## tetragonal Ca2PdSi2 (P4/mbm, no. 127)
r2SCAN results
resistivity–mean free path product along the worst axis: 71.8 ×10⁻¹⁶ Ω m²

## hexagonal Zr2Mn3Si (P63/mmc, no. 194)
r2SCAN results
resistivity–mean free path product along the worst axis: 43.0 ×10⁻¹⁶ Ω m²

## tetragonal Ba8AgAu5 (I-4, no. 82)
r2SCAN results
resistivity–mean free path product along the worst axis: 31.1 ×10⁻¹⁶ Ω m²

## BaPb (Cmcm)
r2SCAN results
resistivity–mean free path product along the worst axis: 181 ×10⁻¹⁶ Ω m²

## tetragonal Sc3Pd2In (P4/mmm, no. 123)
r2SCAN results
resistivity–mean free path product along the worst axis: 13.7 ×10⁻¹⁶ Ω m²

## Sr2Cu4Ge3Sb (P-4m2)
r2SCAN results
resistivity–mean free path product along the worst axis: 22.9 ×10⁻¹⁶ Ω m²

## tetragonal LaPdAl3 (I4mm, no. 107)
r2SCAN results
resistivity–mean free path product along the worst axis: 17.2 ×10⁻¹⁶ Ω m²

## tetragonal HfTiCu (P4/mmm, no. 123)
r2SCAN results
resistivity–mean free path product along the worst axis: 35.0 ×10⁻¹⁶ Ω m²

## YIrAl (Pnma)
r2SCAN results
resistivity–mean free path product along the worst axis: 48.4 ×10⁻¹⁶ Ω m²

## monoclinic Fe3NiAs4 (Pm, no. 6)
r2SCAN results
resistivity–mean free path product along the worst axis: 53.7 ×10⁻¹⁶ Ω m²
transport spin polarization: 64 %

## tetragonal La2AuGa4Al3 (P-4m2, no. 115)
r2SCAN results
resistivity–mean free path product along the worst axis: 68.2 ×10⁻¹⁶ Ω m²

## trigonal Tl3CdNp2O9 (P-3m1, no. 164)
r2SCAN+U results
resistivity–mean free path product along the worst axis: 87.5 ×10⁻¹⁶ Ω m²

## BaPd8As4 (I4/m)
r2SCAN results
resistivity–mean free path product along the worst axis: 22.9 ×10⁻¹⁶ Ω m²

## La2GaAl3 (Pmm2)
r2SCAN results
resistivity–mean free path product along the worst axis: 25.1 ×10⁻¹⁶ Ω m²

## monoclinic Zr2Sb (C2/m, no. 12)
r2SCAN results
resistivity–mean free path product along the worst axis: 42.3 ×10⁻¹⁶ Ω m²

## hexagonal CaPd3Sn2 (P6/mmm, no. 191)
r2SCAN results
resistivity–mean free path product along the worst axis: 20.2 ×10⁻¹⁶ Ω m²